Simulation summary

Within PBE, GeSi5N8 [Pm] (+1.5% biaxial strain in the (001) plane) is found to have an effective mass of electrons of 0.46 mₑ.
Within LDA, Al4 As1 Ga1 P4 [R3m, #160] (at 2 GPa) is found to have an effective mass of electrons of 0.32 mₑ.
Within SCAN, Sc4YN5 [R-3m] is found to have an effective mass of electrons of 0.23 mₑ.
Al1 Au1 Cl4 [C2/m, #12] (at 3 GPa) was studied in GLLB-SC, where its effective mass of electrons equals 0.53 mₑ.
Ga1 O3 Sc1 [R-3, #148] (in the InGaO3 lattice) was studied in PBE, where its effective mass of electrons equals 0.51 mₑ.
HfSi3C4 [P3m1] (at 10 GPa) was studied in r²SCAN (remark: doubtful), where its effective mass of electrons equals 0.83 mₑ.
Within PBE+D3(BJ)-ATM, rutile TiO2 (uniaxially strained by -2.4% along [001]) (remark: doubtful) is found to have an effective mass of electrons of 0.81 mₑ. Experiment gives unstrained TiO2 (anatase, I41/amd) an electron mass of 1 m_e (approximate).
Within PBEsol, Al2 In1 Lu1 O6 [Cm, #8] is found to have an effective mass of electrons of 0.34 mₑ.
Within rVV10, Pb1 S2 Zn1 [P-6m2, #187] (remark: doubtful) is found to have an effective mass of electrons of 0.19 mₑ.
Within r²SCAN, N4 Si3 [P31c, #159] (in the Ge3N4 lattice) is found to have an effective mass of electrons of 0.33 mₑ. Measurements on N4 Si3 (amorphous) find an electron mass of 0.5 m_e (film, approximate value).
Al1 Ga1 N2 [P3m1, #156] (uniaxial ε_[0001] = +2%, ε⊥ = 0) was studied in LDA, where its effective mass of electrons equals 0.26 mₑ.
As1 I2 Sr2 Tl1 [P-6m2, #187] was studied in PBE (remark: doubtful: the gap is so narrow that the bands may be inverted), where its effective mass of electrons equals 0.85 mₑ.
Ba1 Fe1 H6 Sr1 [F-43m, #216] was studied in LDA, where its effective mass of electrons equals 1.40 mₑ.
Within TPSS, As3 Cs1 Hg1 O6 [R3, #146] (under biaxial strain of +1% in the (0001) plane) is found to have an effective mass of electrons of 1.09 mₑ.
Within PBE, Cd1 O6 Sn2 Zn1 [R3, #146] is found to have an effective mass of electrons of 0.18 mₑ.
Cs2 O12 Sr1 V4 [P4/mmm, #123] was studied in TPSS, where its effective mass of electrons equals 2.47 mₑ.